Calculated properties

When a surface Hf atom (bonded to 6 O, and to Cl of the adsorbate; 1.1 Å below the adsorbate-free surface's top heavy atom; one of 2 alike) beside intact adsorbed TaCl5 on bare monoclinic HfO2(-111) (coverage 0.76 per nm²) is calculated with r2SCAN ΔSCF on r2SCAN+rVV10 geometries (remark: its lab check passed, but had no case like this; its calibration, in a metal, may not carry over; less sure for a transition metal in a compound), the core-level Hf 4f7/2 binding energy (from the vacuum level of the adsorbate-free surface, calibrated to one measured line) is 21.68 eV.